[ωB97X-D3(BJ)] gaseous COBr2, name: carbonyl bromide: distance between C and O = 1.171 angstrom, center-to-ligand C-Br separation = 1.906 angstrom, ∠Br–C–Br = 112 °, Br–C–O angle = 124 °
[ωB97X-D3(BJ)] pre-reaction complex of the gas-phase reaction CH3C(O)OH + Si(OCH3)(OSiH3)3 → Si(OH)(OSiH3)3 + CH3OC(CH3)O, singlet; second reactant: a molecular model of a methoxy group; surface modeled: silica: separation of the carbon and oxygen atoms between which the reaction forms a bond = 3.61 angstrom, C–O Mayer BO (bond made in the reaction) = 0.00
[ωB97X-D3(BJ)] gaseous HCHO, name: formaldehyde: distance between C and O = 1.199 angstrom, center-to-ligand C-H separation = 1.108 angstrom, ∠H–C–H = 116 °, H–C–O angle = 122 °